Task: estimate the r²SCAN+rVV10 result for orthorhombic Zn2PoO3Cl2 (#62).
Answer: mean atomic volume 17 Å³/atom

Task: estimate the r²SCAN result for ReO3-type ScF3.
Answer: ΔHf -4.3 eV/atom
Experimentally, it has a formation enthalpy of -1629.2 kJ/mol (298 K).

Q: What does r²SCAN give for Zr2RhCu (Fm-3m)?
A: The ΔHf is -0.4 eV/atom.

Q: What does r²SCAN give for LiRhCuGe (Pnma)?
A: The calculated density is 8.11 g/cm³, the cohesive energy of the solid is 4.07 eV/atom and the total DOS at the Fermi energy is 0.35 per eV per atom.